Calculated properties

cadmium telluromolybdate (CdMoTeO6) (space group P-421m) by r2SCAN+rVV10 -> shortest Mo–O bond length 1.71 Å, shortest Te–O bond length 1.89 Å, shortest Cd–O bond length 2.22 Å
S2Sb (space group C2/m) by r2SCAN+rVV10 -> closest S–S contact distance 2.07 Å, shortest Sb–S bond length 2.46 Å
Y6Al2SiS14 (space group P3) by r2SCAN meta-GGA -> shortest Si–S bond length 2.12 Å, shortest Al–S bond length 2.21 Å, shortest Y–S bond length 2.69 Å
H7Na3Ru (space group P42/mnm) by r2SCAN meta-GGA -> shortest Ru–H bond length 1.63 Å, shortest Na–H bond length 2.19 Å
BaCoF6 (space group C2/m) by r2SCAN+U -> shortest Co–F bond length 1.78 Å, shortest Ba–F bond length 2.78 Å
laitakarite (Bi4Se3) (space group R-3m) by r2SCAN+rVV10 -> shortest Bi–Se bond length 2.89 Å, closest Bi–Bi contact distance 3.00 Å
Ba3Se4I2 (space group C2/c) by r2SCAN+rVV10 -> closest Se–Se contact distance 2.39 Å, shortest Ba–Se bond length 3.23 Å, shortest Ba–I bond length 3.52 Å
MoO4Zr (space group I41/amd) by r2SCAN+U -> shortest Mo–O bond length 2.16 Å, shortest Zr–O bond length 2.19 Å
BiLuO4 (space group P2/c) by r2SCAN meta-GGA -> shortest Bi–O bond length 2.04 Å, shortest Lu–O bond length 2.29 Å
Ge3Mn2O8 (space group C2/m) by r2SCAN+U -> shortest Ge–O bond length 1.85 Å, shortest Mn–O bond length 2.10 Å
FGaO (space group P41212) by r2SCAN meta-GGA -> shortest Ga–O bond length 1.85 Å, shortest Ga–F bond length 1.97 Å
CuHfS5Sr2 (space group Cmc21) by r2SCAN meta-GGA -> shortest Cu–S bond length 2.22 Å, shortest Hf–S bond length 2.49 Å, shortest Sr–S bond length 2.93 Å
gunningite (ZnSO4·H2O) by r2SCAN meta-GGA -> shortest H–O bond length 0.99 Å, shortest S–O bond length 1.47 Å, shortest Zn–O bond length 2.05 Å
GeVF4 (space group Pmn21) by r2SCAN+U -> shortest V–F bond length 2.01 Å, shortest Ge–F bond length 2.03 Å
C3Y4 (space group I-43d) by r2SCAN meta-GGA -> shortest Y–C bond length 2.43 Å
rhombohedral B13C2 by r2SCAN meta-GGA -> shortest B–C bond length 1.44 Å, closest B–B contact distance 1.76 Å
O1-NiO2 (space group P-3m1) by r2SCAN+U+rVV10 -> shortest Ni–O bond length 1.86 Å
AgInSe3Zn (space group Cm) by r2SCAN+rVV10 -> shortest Zn–Se bond length 2.40 Å, shortest In–Se bond length 2.55 Å, shortest Ag–Se bond length 2.62 Å
Ga2MgN4Si (space group I-42m) by r2SCAN meta-GGA -> shortest Si–N bond length 1.75 Å, shortest Ga–N bond length 1.95 Å, shortest Mg–N bond length 2.06 Å
niobium pentoxide (Nb2O5) (space group P21/m) by r2SCAN+rVV10 -> shortest Nb–O bond length 1.71 Å
NiPt8 (space group I4/mmm) by r2SCAN meta-GGA -> closest Pt–Pt contact distance 2.70 Å, shortest Ni–Pt bond length 2.73 Å
Ba2LaInTe5 (space group Cmc21) by r2SCAN+rVV10 -> shortest In–Te bond length 2.74 Å, shortest La–Te bond length 3.13 Å, shortest Ba–Te bond length 3.47 Å
IrLaO6Sr2 (space group R-3) by r2SCAN meta-GGA -> shortest Ir–O bond length 1.97 Å, shortest La–O bond length 2.36 Å, shortest Sr–O bond length 2.53 Å
GaAlO3 (space group Pna21) by r2SCAN meta-GGA -> shortest Al–O bond length 1.75 Å, shortest Ga–O bond length 1.86 Å